Q: What does r²SCAN give for tetragonal AlPdNbTi (P4mm)?
A: The average net Bader charge per Ti atom is 0.99 e, the average net Bader charge per Nb atom is -0.32 e, the average net Bader charge per Pd atom is -1.57 e and the average net Bader charge per Al atom is 0.90 e.

Q: What does r²SCAN give for tetragonal SnIn3Ag4Ba2 (P-4m2)?
A: The average net Bader charge per Ba atom is 1.29 e, the average net Bader charge per Ag atom is -0.60 e, the average net Bader charge per In atom is 0.01 e and the average net Bader charge per Sn atom is -0.21 e.

Q: What does r2SCAN+rVV10 give for orthorhombic iodotrifluoromethane (CIF3) (Cmce)?
A: The average net Bader charge per C atom is 1.86 e, the average net Bader charge per I atom is 0.15 e and the average net Bader charge per F atom is -0.67 e.

Q: What does r2SCAN+rVV10 give for trigonal La2SbS (P-3m1)?
A: The average net Bader charge per La atom is 1.57 e, the average net Bader charge per Sb atom is -1.59 e and the average net Bader charge per S atom is -1.55 e.

Task: estimate the r²SCAN result for monoclinic HfAg3Br2F6 (C2/m).
Answer: average net Bader charge per Ag atom 0.78 e, average net Bader charge per Hf atom 2.90 e, average net Bader charge per Br atom -0.33 e and average net Bader charge per F atom -0.76 e

Q: What does r2SCAN+rVV10 give for monoclinic Cr2K2AsSe6 (C2/m)?
A: The average net Bader charge per K atom is 0.80 e, the average net Bader charge per Cr atom is 1.28 e, the average net Bader charge per As atom is 0.72 e and the average net Bader charge per Se atom is -0.81 e.

Task: estimate the r²SCAN result for TiMn3 (Cm).
Answer: average net Bader charge per Ti atom 1.20 e and average net Bader charge per Mn atom -0.40 e

Q: What does r2SCAN+U give for monoclinic WCeO4Br (Pc)?
A: The average net Bader charge per Ce atom is 2.22 e, the average net Bader charge per W atom is 3.12 e, the average net Bader charge per O atom is -1.16 e and the average net Bader charge per Br atom is -0.71 e.

Q: What does r²SCAN give for orthorhombic La4PN2 (Cmcm)?
A: The average net Bader charge per La atom is 1.37 e, the average net Bader charge per P atom is -1.86 e and the average net Bader charge per N atom is -1.82 e.

Task: estimate the r²SCAN result for orthorhombic ZnCuSe2 (Pmn21).
Answer: average net Bader charge per Cu atom 0.51 e, average net Bader charge per Zn atom 0.81 e and average net Bader charge per Se atom -0.66 e

Task: estimate the r²SCAN result for orthorhombic RuMnCr2N (Amm2).
Answer: average net Bader charge per Cr atom 0.92 e, average net Bader charge per Mn atom 0.82 e, average net Bader charge per Ru atom -1.01 e and average net Bader charge per N atom -1.66 e

Task: estimate the r²SCAN result for rhombohedral Rh3PtNa3O8 (R-3m).
Answer: average net Bader charge per Na atom 0.88 e, average net Bader charge per Pt atom 1.46 e, average net Bader charge per Rh atom 1.32 e and average net Bader charge per O atom -1.01 e

Q: What does r2SCAN+rVV10 give for triclinic C16H15N3O2 (P-1)?
A: The average net Bader charge per C atom is 0.31 e, the average net Bader charge per H atom is 0.09 e, the average net Bader charge per O atom is -1.24 e and the average net Bader charge per N atom is -1.31 e.

Q: What does r2SCAN+U give for pyrochlore Ni2Hg2OF6?
A: The average net Bader charge per Hg atom is 1.22 e, the average net Bader charge per Ni atom is 1.50 e, the average net Bader charge per O atom is -0.94 e and the average net Bader charge per F atom is -0.75 e.

Task: estimate the r²SCAN result for triclinic CrGd6Si2S14 (P1).
Answer: average net Bader charge per Gd atom 1.95 e, average net Bader charge per Cr atom 1.20 e, average net Bader charge per Si atom 2.72 e and average net Bader charge per S atom -1.31 e

Task: estimate the r2SCAN+U+rVV10 result for K2LiMnCl6 (P-3m1).
Answer: average net Bader charge per K atom 0.89 e, average net Bader charge per Li atom 0.90 e, average net Bader charge per Mn atom 1.56 e and average net Bader charge per Cl atom -0.71 e

Q: What does r2SCAN+U+rVV10 give for monoclinic TiTl3Cl6 (P21/c)?
A: The average net Bader charge per Tl atom is 0.76 e, the average net Bader charge per Ti atom is 1.93 e and the average net Bader charge per Cl atom is -0.70 e.

Task: estimate the r2SCAN+U result for monoclinic Mo2P3O11 (C2).
Answer: average net Bader charge per Mo atom 2.31 e, average net Bader charge per P atom 3.90 e and average net Bader charge per O atom -1.48 e

Task: estimate the r²SCAN result for cubic Co7Nb (Fm-3m).
Answer: average net Bader charge per Nb atom 1.10 e and average net Bader charge per Co atom -0.16 e

Q: What does r²SCAN give for orthorhombic IrNi6Cr2 (Fmmm)?
A: The average net Bader charge per Cr atom is 0.82 e, the average net Bader charge per Ni atom is -0.14 e and the average net Bader charge per Ir atom is -0.82 e.

Task: estimate the r2SCAN+rVV10 result for DyPo (Fm-3m).
Answer: average net Bader charge per Dy atom 1.47 e and average net Bader charge per Po atom -1.47 e

Q: What does r²SCAN give for hexagonal Ir3WY2 (P63/mmc)?
A: The average net Bader charge per Y atom is 1.68 e, the average net Bader charge per W atom is 0.56 e and the average net Bader charge per Ir atom is -1.31 e.

Q: What does r2SCAN+rVV10 give for monoclinic C11H11FN2O (P21)?
A: The average net Bader charge per C atom is 0.28 e, the average net Bader charge per H atom is 0.13 e, the average net Bader charge per O atom is -1.20 e, the average net Bader charge per N atom is -1.32 e and the average net Bader charge per F atom is -0.70 e.

Q: What does r²SCAN give for monoclinic IrGaSrO5 (C2/c)?
A: The average net Bader charge per Sr atom is 1.66 e, the average net Bader charge per Ga atom is 1.92 e, the average net Bader charge per Ir atom is 2.10 e and the average net Bader charge per O atom is -1.14 e.

Task: estimate the r2SCAN+rVV10 result for hexagonal Ru2Rb3Br9 (P63/mmc).
Answer: average net Bader charge per Rb atom 0.86 e, average net Bader charge per Ru atom 0.86 e and average net Bader charge per Br atom -0.48 e

Q: What does r²SCAN give for cubic RhKCs2F6 (Fm-3m)?
A: The average net Bader charge per Cs atom is 0.92 e, the average net Bader charge per K atom is 0.89 e, the average net Bader charge per Rh atom is 1.65 e and the average net Bader charge per F atom is -0.73 e.

Task: estimate the r2SCAN+rVV10 result for tetragonal Sn2KCl5 (I4/mcm).
Answer: average net Bader charge per K atom 0.88 e, average net Bader charge per Sn atom 1.32 e and average net Bader charge per Cl atom -0.70 e

Task: estimate the r²SCAN result for orthorhombic Pd2EuGe (Pnma).
Answer: average net Bader charge per Eu atom 1.37 e, average net Bader charge per Pd atom -0.63 e and average net Bader charge per Ge atom -0.11 e

Q: What does r²SCAN give for SrIr2B2 (Fddd)?
A: The average net Bader charge per Sr atom is 1.43 e, the average net Bader charge per Ir atom is -0.79 e and the average net Bader charge per B atom is 0.07 e.

Task: estimate the r²SCAN result for orthorhombic Zn7Cu5Y (Imm2).
Answer: average net Bader charge per Y atom 1.69 e, average net Bader charge per Cu atom -0.30 e and average net Bader charge per Zn atom -0.02 e

Task: estimate the r²SCAN result for orthorhombic OsHfSi (Ima2).
Answer: average net Bader charge per Hf atom 1.71 e, average net Bader charge per Os atom -1.31 e and average net Bader charge per Si atom -0.40 e

Task: estimate the r2SCAN+rVV10 result for C6H8Br2O2S (P-1).
Answer: average net Bader charge per C atom -0.06 e, average net Bader charge per H atom 0.11 e, average net Bader charge per O atom -1.38 e, average net Bader charge per S atom 2.61 e and average net Bader charge per Br atom -0.18 e